Simulation summary

* SiO₂(101) (α-cristobalite, 4.9 single silanols/nm²), band of the Si-O stretch of OH bonded to Hf and Si (one mode per cell) at the reacting site after the step O-Hf(OMe)3* → O-HfH(OMe)2* + H2C=O (earlier: Hf(OMe)4 monomer binds at O-H and loses OMe as MeOH), 1.6 nm² cell: rev-vdW-DF2 (remark: such values missed their lab check in r2SCAN+rVV10; the product may have lower forms) harmonic wavenumber 797 cm-1